First-principles data

Within r2SCAN+rVV10, tetragonal LaVO₄ (#88) is found to have a calculated direct band gap of 3.61 eV.
Within the study of adsorption in BEEF-vdW (on RPBE's structures), the (101̄1) surface plane of rhombohedral CoTe₃ (#148) (slab: large) is found to have a σ_BEEF-vdW(ΔE_ads(H)) of 0.11 eV, a σ_BEEF-vdW(ΔE_ads(S)) of 0.08 eV and a Bayesian error estimate (BEEF-vdW) for the difference in hydrogen and sulfur adsorption energies of 0.11 eV.
Within r2SCAN+U+rVV10, orthorhombic BaCuO₂ (#63) is found to have a V/N of 16.2 Å³ per atom.
triclinic Cs₂Mg₂PtTiSb₂O₁₂ (#2) was studied in r2SCAN, where its E_f equals -2.05 eV atom⁻¹.
Within r2SCAN, the (201) surface plane of orthorhombic Ti₃NbC₄ (#65) is found to have a surface energy γ of 1.64 J/m².
Si5O4N4 (Pca21) was studied in HSE06, where its calculated band-gap energy equals 6.53 eV.
Ni(NO3)2 (C2/c) was studied in r2SCAN+U+rVV10, where its shear elastic modulus equals 8 GPa and its modulus of elasticity in tension equals 22 GPa.
rhombohedral BaLa₉Ge₂S₈ (#166) was studied in r2SCAN, where its E_f equals -2.17 eV atom⁻¹.